Calculated properties

compound	symmetry	method	volume [Å³ per atom]
CeBa2Li2O5	C2/m, #12	HSE06	15.0
PbTl6I8	Fm-3m, #225	r2SCAN+rVV10	44.5